First-principles data

SnPdTi$_2$ (No. 123) by DFT-r2SCAN => calculated bandgap 0.00 eV